Calculated properties

Stillinger-Weber (force field) run on ZnCd3SSeTe2 (Pm, #6) finished: compression modulus = 52 GPa
hybrid DFT (HSE06) run on vesignieite (BaH2Cu3V2O10) (C2/m, #12) (remark: not the ground state; doubtful) finished: calculated max. energy gap near EF = 3.074 eV
hybrid DFT (HSE06) run on RuCo2Ni3Al6 (I4mm) finished: average DOS within approximately ±0.4 eV of the Fermi level = 0.172 states/eV per atom, spin polarisation of the electronic states near the Fermi level = 13.37 %, largest local spin magnetic moment μ_spin = 1.423 μ_B
r2SCAN-L run on Mg13Co (C2/m), neutral Mg vacancy (site 2 of 5), 28-atom cell finished: average DOS within approximately ±0.4 eV of the Fermi level = 0.452 states/eV per atom
MACE-MPA-0 (machine-learned potential) run on Ga6P5Sb (P3m1, #156), neutral Vac(Sb) center, 48-atom simulation cell, with respect to the elemental phases finished: formation energy = 0.73 eV
DFT (PBEsol) run on LaPd2ZnHg (F222) finished: cell volume per atom = 20.2 Å³/atom
hybrid DFT (HSE06) run on Ta8Ni(110) surface (I4/mmm, #139), 20.2 Å thick finished: work function = 4.95 eV
DFT (PBEsol) run on Na3GaH6 (Fm-3m, #225) finished: ν_VRH = 0.378, polycrystalline P-wave velocity = 4.514 km s⁻¹, aggregate shear-wave velocity VS = 1.996 km s⁻¹, Debye characteristic temperature from elastic data = 296.6 K